Simulation summary

Q: What does r2SCAN+SOC give for NbFeCoZn [F-43m]?
A: The magnetocrystalline anisotropy coefficient is 0.14 MJ/m³ and the magnetocrystalline energy is 0.023 meV per magnetic atom.

Task: estimate the r2SCAN+SOC result for AgRuTeO6 [P-31c].
Answer: magnetocrystalline anisotropy coefficient 0.55 MJ/m³ and magnetocrystalline energy 0.40 meV per magnetic atom

Task: estimate the r2SCAN+SOC result for Co2RhAl3 [P4/mmm].
Answer: magnetocrystalline anisotropy coefficient 0.030 MJ/m³ and magnetocrystalline energy 0.0067 meV per magnetic atom

Q: What does r2SCAN+SOC give for YV2Fe5Co5 [Imm2]?
A: The magnetocrystalline anisotropy coefficient is 0.088 MJ/m³ and the magnetocrystalline energy is 0.0077 meV per magnetic atom.

Q: What does r2SCAN+SOC give for MnPdAs2 [Pmn2_1]?
A: The magnetocrystalline anisotropy coefficient is 0.098 MJ/m³, the magnetocrystalline energy is 0.042 meV per magnetic atom, the anisotropy field is 0.41 T, the magnetic hardness parameter κ is 0.59 and the theoretical (BH)_max is 71 kJ/m³.

Q: What does r2SCAN+SOC give for RaFeIO6 [P312]?
A: The magnetocrystalline anisotropy coefficient is 0.085 MJ/m³ and the magnetocrystalline energy is 0.076 meV per magnetic atom.

Q: What does r2SCAN+SOC give for TiFe3Ni12 [P4/mmm]?
A: The magnetocrystalline anisotropy coefficient is -0.17 MJ/m³ and the magnetocrystalline energy is -0.019 meV per magnetic atom.

Q: What does r2SCAN+SOC give for ZrFeZn2 [Cmcm]?
A: The magnetocrystalline anisotropy coefficient is 0.017 MJ/m³ and the magnetocrystalline energy is 0.0067 meV per magnetic atom.